Computed values

## Co(C<sub>2</sub>H<sub>4</sub>)Cl_ads on cobalt (0001)
rev-vdW-DF2 results
shortest bond from adsorbate Co to surface Co: 2.23 Å
shortest bond from adsorbate C to surface Co: 2.06 Å
shortest bond from adsorbate Cl to surface Co: 2.36 Å
Co-C bond length within the adsorbate: 2.04 Å
longest C-H bond length within the adsorbate: 1.13 Å
C-C bond length within the adsorbate: 1.50 Å